Computed values

Formula & Symmetry & Case & Functional & Remark & Result \\
\hline
reaction of H$_3$PO$_4$ with SiF$_3$–OSi(OH)$_3$ (model compound for SiO$_2$) that cleaves the Si–O linkage in aqueous solution & - & 6 additional explicit H₂O, etchant at 1 mol L⁻¹, associative reaction path & r2SCAN-D4/SMD//B3LYP-D4 & this method missed its lab check; the change with temperature is unreliable; a lower path may exist & log10(k$_{Eyring}$/s⁻¹) per bond at 80 °C with 1 mol/L etchant 6.0; log10(k$_{Eyring}$/s⁻¹) per bond at 160 °C with 1 mol/L etchant 5.1 \\
a free-standing (101) film of 5 cation layers cut from tetragonal (P42/nmc) HfO2 & - & indexed on a 3.6 × 3.6 × 5.2 Å cell, with 1 HF taken up on each face per 45 Å² cell & r2SCAN on r2SCAN+rVV10 geometries & not checked against measurements; the bare film is only metastable & binding energy per adsorbed HF relative to the pristine film (negative for favorable binding) -2.397 eV \\
amorphous In-Ga-Zn oxide (In:Ga:Zn = 1:3:6) & - & Zn atom (bonded to 4 O at 1.94 to 2.03 Å), defect-free, quenched sample 8 & r2SCAN with semicore states & such values missed their lab check; a learned potential made the glass & ⁶⁷Zn NQCC (C_Q) 20.9 MHz \\
HF + Ge(OH)(SiH$_3$)$_3$ → H$_2$O + GeF(SiH$_3$)$_3$ (in water) & - & 1 M undissociated species in pure water, implicit solvent only & r2SCAN-D4/SMD//B3LYP-D4 & checked against only a few measurements; the continuum hydrates HF too weakly & reaction free energy at 25 °C -32.1 kJ/mol \\
dissociation of adsorbed cyclo[C(CCH$_3$)CHCHCHCH] into cyclo[C(CCH$_2$)CHCHCHCH]* and H* on Co/Si-terminated CoSi$_2$(110) & - & - & r2SCAN+rVV10//rev-vdW-DF2 & not checked against measurements; the surface itself rearranges & ΔE$_r$ (each adsorbed species calculated separately) 0.51 eV \\
non-crystalline In-Ga oxide of metal composition In:Ga = 1:1 & - & hydroxyl's O at interstitial H (charge +1) & r2SCAN with a full core hole & such values missed their lab check; a learned potential made the glass; some sites include a lasting rearrangement of the glass & mean O K-edge absorption onset over 32 sites (cross-section threshold 0.25 Mb, 1 eV broadening, calibrated to the measured ZnO peak) 533.40 eV; photon energy at which the O K-edge absorption cross-section rises to 0.25 Mb (lowest of 32 sites, 1 eV broadening, calibrated on the experimental ZnO peak) 532.42 eV; 32-site maximum of the O K-shell photoabsorption threshold E$_{th}$ (0.25 Mb crossing, 1 eV smearing, calibrated to the experimental ZnO peak position) 534.24 eV; 1σ(E$_{onset}$) for O K-edge absorption over 32 sites 0.43 eV; arithmetic mean of the oxygen K-edge onsets of the 5 sites whose bonding environment is 2 In (defined at 0.25 Mb, 1 eV spectral broadening, energy axis calibrated with the measured ZnO peak) 532.99 eV; mean O K-edge absorption threshold energy over the 9 sites coordinated to 2 In and 1 Ga (defined at 0.25 Mb, 1 eV broadening, energy axis calibrated on the measured ZnO peak) 533.65 eV \\
the reaction CoH(PF3)3* → CoH(PF3)2* + PF3* on Co(0001) & - & - & rev-vdW-DF2 & this method missed its lab check & E$_{TS}$ − E$_{IS}$, with the adsorbed reactant as initial state 0.47 eV \\
cubic indium(III) phosphide & F$\bar{4}$3m, cubic & interstitial Au atom, +1 charge state, 1 × 10²⁰ defects per cm³, excluding phonon scattering by free carriers & HSE06 (partly with r2SCAN force constants) + T-matrix and Boltzmann transport & the same calculation in r2SCAN missed its lab check on dopants that give free carriers; the defect's scattering is probably a little low; rough, as an atom is too loosely held to be harmonic & average rate of phonon scattering by defects at 0.5 THz 0.30 ns⁻¹; average rate of phonon scattering by defects at 1 THz 57 ns⁻¹; average rate of phonon scattering by defects at 1.5 THz 86 ns⁻¹; average rate of phonon scattering by defects at 2 THz 77 ns⁻¹; average rate of phonon scattering by defects at 3 THz 89 ns⁻¹ \\
C on O's site with added H near the interface of amorphous HfO2 on amorphous InGaZnO4 & - & 1.0 Å into the amorphous InGaZnO4 from interface 2 & HSE06 & one site in one model & spin-only total magnetic moment of the supercell, charge state +1 0.00 Bohr magnetons \\
uncovered TiN(100) surface & - & reaction WF6 → WF5* + F* (dissociative adsorption), 1.16 nm² surface cell & r2SCAN+rVV10 & this method missed its lab check on barriers; its electronic state is in doubt; the path was followed in a higher electronic state & activation energy with respect to the adsorbed reactant 0.54 eV; relative energy of the transition state (zero = separated reactants) -3.12 eV; reverse barrier height E$_b$,rev 1.87 eV \\
monoclinic zirconium dioxide & - & Ni atom occupying a Zr lattice site, charge -2, spin 1, about C1 symmetry, nucleus: O with 3 Zr at 2.11 to 2.22 Å and 1 Ni at 2.31 Å, 2.31 Å from the atom with the most spin & HSE06 & - & ¹⁷O principal hyperfine coupling constant (smallest in magnitude) -8.26 MHz; ¹⁷O A-tensor eigenvalue of intermediate magnitude -8.29 MHz; ¹⁷O HFC principal value A$_{ii}$ (greatest in magnitude) -15.5 MHz; A$_{iso}$^core(¹⁷O) 1.29 MHz \\
otherwise clean Si(001)-2×1 & - & band of the Si-Cl stretch of Cl bonded to Si (one mode per cell) at the reacting site before the step Cl* + H* → HCl(g) (at the two atoms of one dimer (Si-Cl and C-H)), 2.4 nm² cell & rev-vdW-DF2 & - & harmonic wavenumber 510 cm^-1 \\